- wurtzite aluminum nitride (P6₃mc), Ti replacing Al, charge -1, spin 1, about C3v symmetry, nucleus: N with 3 Al at 1.83 to 1.85 Å and 1 Ti at 2.07 Å, 2.07 Å from the atom with the most spin, mean of 3 alike: DD-PBE0 on HSE06 geometries isotropic hyperfine parameter A_iso of ¹⁴N -1.91 MHz, axial part b of the ¹⁴N hyperfine interaction (A∥ = a_iso + 2b) 0.50 MHz, ¹⁴N quadrupole coupling constant e²qQ/h -0.70 MHz, net spin within the atom's Voronoi cell 0.045 electrons